Simulation summary

Within r²SCAN, hexagonal AlAuLa [P$\bar{6}$m2] is found to have a reflectance (450 nm) of 47 %, a reflectance (550 nm) of 49 %, a reflectance (633 nm) of 49 % and a reflectance (650 nm) of 51 %.
Within r²SCAN+U, triclinic VZnSF$_{5}$ [P$\bar{1}$] is found to have a bulk modulus of 14 GPa.
LaAu4Ga2Al [R-3m] was studied in r²SCAN, where its interband ε2 (0.5 eV) equals 82, its interband ε2 (0.75 eV) equals 82, its interband ε2 (1 eV) equals 52, its interband ε2 (1.25 eV) equals 37, its interband ε2 (1.5 eV) equals 25 and its interband ε2 (2 eV) equals 20.
tetragonal IrCoHf$_{2}$ [P4/mmm] was studied in r²SCAN, where its interband ε2 (3 eV) equals 16 and its interband ε2 (5 eV) equals 14.
rhombohedral ReSrBa$_{2}$O$_{6}$ [R$\bar{3}$] was studied in r²SCAN, where its field gradient Vzz (O) equals 1.51 ×10²¹ V/m², its field gradient's asymmetry (O) equals 0.88, its quadrupole coupling size (O) equals 0.932 MHz and its highest NQR line (O) equals 0.251 MHz.
orthorhombic RuNbGe [Pnma] was studied in r²SCAN, where its mean Bader basin volume (Nb) equals 14.3 Å³, its mean Bader basin volume (Ru) equals 17.1 Å³ and its mean Bader basin volume (Ge) equals 15.1 Å³.
Within r²SCAN, trigonal TiAgLiF$_{6}$ [P$\bar{3}$1c] is found to have a hole mass (in the ab plane) of 11 m_e and a hole mass (along c) of 6.7 m_e.
Na3U2VS6 [C2/m] was studied in r²SCAN, where its formation energy equals -1.65 eV/atom.
Within r²SCAN, NiAs-type TiSe is found to have a bulk modulus of 80 GPa.
hexagonal SnTmLi [P6$_{3}$mc] was studied in r²SCAN, where its states at the Fermi level per eV per atom of its element (Tm 5d) equals 0.39, its states at the Fermi level per eV per atom of its element (Sn 5s) equals 0.002 and its states at the Fermi level per eV per atom of its element (Sn 5p) equals 0.083.
tetragonal Ir$_{9}$CrNb$_{2}$ [P4/mmm] was studied in r²SCAN, where its states at Fermi level with spin-orbit coupling equals 0.56 per eV per atom and its cohesive energy with spin-orbit coupling equals 6.65 eV/atom.
orthorhombic In$_{2}$Ni$_{4}$LaCa [Pmm2] was studied in r²SCAN, where its interband ε2 (0.5 eV) equals 70, its interband ε2 (0.75 eV) equals 59, its interband ε2 (1 eV) equals 37, its interband ε2 (1.25 eV) equals 28, its interband ε2 (1.5 eV) equals 21 and its interband ε2 (2 eV) equals 15.
Within r²SCAN+rVV10, orthorhombic Y$_{4}$CaSb$_{5}$ [Immm] is found to have a resistivity times mean free path along worst axis of 63.2 ×10⁻¹⁶ Ω m².
Within r²SCAN, MgNiRhSn [F-43m] is found to have an absorption of a small sphere in water (400 to 700 nm) of 21 μm²/μm³ and an absorption of a small sphere in water (700 to 1350 nm) of 9.5 μm²/μm³.
Within r²SCAN, SrPd4Ga6 [P-6m2] is found to have a unscreened plasma energy of free electrons of 5.33 eV, a least unscreened plasma energy over polarisations of 4.24 eV, a lowest plasmon of 13.14 eV, a plasmonic quality −ε1/ε2 at 633 nm of 0.96, a sunlight absorbed by an opaque piece of 28 % and a daylight through a 10 nm film of 29 %.
Within r²SCAN, tetragonal Ni$_{7}$HfAs$_{2}$ [I4/mmm] is found to have a unscreened plasma energy of free electrons of 3.38 eV, a least unscreened plasma energy over polarisations of 2.94 eV, a lowest plasmon of 17.58 eV, a plasmonic quality −ε1/ε2 at 633 nm of 0.20, a sunlight absorbed by an opaque piece of 41 % and a daylight through a 10 nm film of 20 %.
Within r²SCAN, Y5GeSi2 [I4/mcm] is found to have a plasma frequency of 1.88 eV, a rms Fermi velocity of 1.84 ×10⁵ m/s, a resistivity times mean free path of 28.8 ×10⁻¹⁶ Ω m², a lowest plasma frequency of 1.57 eV, a highest plasma frequency of 2.02 eV and a resistivity times mean free path along best axis of 25.1 ×10⁻¹⁶ Ω m².
Within r²SCAN+U, ZnMnTa2O8 [C2] is found to have a volume of 10.9 Å³/atom.
Within r²SCAN+rVV10, BS2 [P21/c] is found to have an electrons per atom (filled shells, B 2p) of 2.3, an electrons per atom (filled shells, S 3p) of 4.2 and a band centre from the valence band top (filled shells, S 3p) of -3.38 eV.
hexagonal SnCuMg$_{14}$ [P$\bar{6}$m2] was studied in r²SCAN, where its volume equals 21.5 Å³/atom.
Within r²SCAN+U, orthorhombic Np$_{3}$O$_{7}$F [Cmmm] is found to have a mean Bader basin volume (Np) of 15.0 Å³, a mean Bader basin volume (O) of 15.2 Å³ and a mean Bader basin volume (F) of 15.8 Å³.
Within r²SCAN, hexagonal Al$_{11}$ZnLaO$_{19}$ [P6$_{3}$mc] is found to have a formation energy of -3.27 eV/atom.
cubic PtPS [P2$_{1}$3] was studied in r²SCAN, where its nearest neighbours (P–S) equals 2.13 Å and its nearest neighbours (Pt–P) equals 2.38 Å.
Within r²SCAN+rVV10, triclinic C$_{10}$H$_{17}$N$_{3}$O$_{6}$ [P$\bar{1}$] is found to have an electrons per atom (filled shells, N 2p) of 2.0 and a band centre from the valence band top (filled shells, N 2p) of -7.89 eV.
NiPd5 [P-62m] was studied in r²SCAN, where its formation energy equals 0.04 eV/atom.
Within r²SCAN, Ba4Bi3ScO12 [Im-3m] is found to have a states at the Fermi level of 0.20 per eV per atom.
orthorhombic Zn$_{3}$PuP$_{3}$ [Cmcm] was studied in r²SCAN, where its band centre from the valence band top (filled shells, P 3p) equals -3.22 eV.
ScNb2C2 [C2/c] was studied in r²SCAN, where its bulk modulus equals 187 GPa.
CeGa [Cmcm] was studied in r²SCAN, where its states at the Fermi level equals 1.07 per eV per atom.
monoclinic FePO$_{4}$F [C2/c] was studied in r²SCAN+U, where its bulk modulus equals 29 GPa.
Na2MgPuS4 [P2/m] was studied in r²SCAN, where its electron density of states mass equals 11 m_e, its effective density of conduction states at 300 K equals 9.2e+20 per cm³, its distance to the next conduction band of its spin equals 0.00 eV, its hole mass equals 3.8 m_e, its hole density of states mass equals 4.1 m_e and its effective density of valence states at 300 K equals 2.1e+20 per cm³.
Within r²SCAN, monoclinic BiCaNaO$_{3}$ [C2/c] is found to have an electrons per atom (filled shells, Bi 6s) of 1.8, a band centre from the valence band top (filled shells, Bi 6s) of -8.91 eV, an electrons per atom (filled shells, Bi 6p) of 1.4, a band centre from the valence band top (filled shells, Bi 6p) of -4.15 eV, an electrons per atom (filled shells, O 2p) of 5.2 and a band centre from the valence band top (filled shells, O 2p) of -2.64 eV.